First-principles data

When BaTe2O6 (Cmcm) is calculated with DFT-r2SCAN, the mean Bader basin volume (Ba) is 25.2 Å³, the mean Bader basin volume (Te) is 12.2 Å³ and the mean Bader basin volume (O) is 13.8 Å³.

We ran r2SCAN+rVV10 on stannic sulfide (SnS2) (I-42d, tetragonal) and found that its energy above hull is 108 meV/atom, its cohesive energy is 3.62 eV/atom, its density is 3.74 g/cm³ and its formation energy with spin-orbit coupling is -0.410 eV/atom. When SnS2 (P-3m1) is measured, the cohesive energy is 3.49 eV per atom (heats of formation) and the formation enthalpy is -154 kJ/mol (298 K). When SnS2 (berndtite, P-3m1) is measured, the density is 4.5 g/cm³ (synthetic).

When Al2CuTi (P4/mmm, tetragonal) is calculated with DFT-r2SCAN, the mean interband ε2 from 800 to 2500 nm is 30.

When TaInSe4 (C2/m, monoclinic) is calculated with r2SCAN+rVV10, the colour CIELAB (L*) is 72, the colour CIELAB (a*) is -4, the colour CIELAB (b*) is 14 and the colour CIELAB (C*) is 15.

When Ni12Fe3V (P4/mmm, tetragonal) is calculated with DFT-r2SCAN, the states at the Fermi level is 0.58 per eV per atom.

When C6H12N2O5S (P-1) is calculated with r2SCAN+rVV10, the field gradient Vzz (S) is 0.89 ×10²¹ V/m², the field gradient's asymmetry (S) is 0.62, the quadrupole coupling size (S) is 1.49 MHz and the highest NQR line (S) is 0.791 MHz.

When C6H14F2MoN2O4 (C2/c, monoclinic) is calculated with r2SCAN+rVV10, the quadrupole coupling size (Mo) is 4.39 MHz, the highest NQR line (Mo) is 1.31 MHz, the field gradient Vzz (F) is 8.66 ×10²¹ V/m² and the field gradient's asymmetry (F) is 0.15.

When La2Mn2Si2C (C2/m) is calculated with DFT-r2SCAN, the mean Bader charge (La) is 1.52 e, the mean Bader charge (Mn) is 0.41 e, the mean Bader charge (Si) is -1.16 e and the mean Bader charge (C) is -1.53 e.

We ran r2SCAN+rVV10 on TiSbS4 (C2/m, monoclinic) and found that its bulk modulus is 37 GPa.

When AlZn3 (C2/m, monoclinic) is calculated with DFT-r2SCAN, the unscreened plasma energy of free electrons is 10.79 eV, the least unscreened plasma energy over polarisations is 10.11 eV, the lowest plasmon is 13.34 eV, the plasmonic quality −ε1/ε2 at 633 nm is 3.2, the sunlight absorbed by an opaque piece is 12 % and the daylight through a 10 nm film is 20 %.

We ran DFT-r2SCAN on In3IrLa3Si2 (P-62m, hexagonal) and found that its absorption of a small sphere in water (400 to 700 nm) is 10 μm²/μm³ and its absorption of a small sphere in water (700 to 1350 nm) is 3.1 μm²/μm³.

When Sn4SiS6 (Cc) is calculated with r2SCAN+rVV10, the formation energy is -0.5 eV/atom.

When the 119Sn Mössbauer spectrum of SnTe2 (I-42d) is calculated with r2SCAN+rVV10, the isomer shift against CaSnO3 or SnO2 (Sn) is 1.84 mm/s, the quadrupole splitting (Sn) is -0.11 mm/s, the field gradient Vzz (Sn) is 1.33 ×10²¹ V/m² and the field gradient's asymmetry (Sn) is 0.00.

We ran DFT-r2SCAN on DyNiZn (P-62m) and found that its elastic constant (C11) is 135 GPa, its elastic constant (C12) is 71.7 GPa, its elastic constant (C13) is 81.8 GPa, its elastic constant (C33) is 127 GPa and its elastic constant (C44) is 40.7 GPa.

We ran r2SCAN+rVV10 on C12H9ClN4OS (P-1, triclinic) and found that its elastic constant (C44) is 9.9 GPa, its elastic constant (C55) is 4.6 GPa, its elastic constant (C66) is 10.4 GPa, its elastic constant (C14) is -1.7 GPa, its elastic constant (C15) is 4.4 GPa and its elastic constant (C16) is -7.5 GPa.

When Ag2BaBr4 (I-42d, tetragonal) is calculated with r2SCAN+rVV10 shifted to the HSE06 gap, the onset of direct absorption at 1 per μm is 3.78 eV, the calculated onset above band gap is 0.32 eV, the onset of direct absorption at 10 per μm is 4.98 eV, the direct absorption at 589 nm is 0.00 per μm and the efficiency of an ideal solar cell 0.5 μm thick by direct absorption is 0.4 %.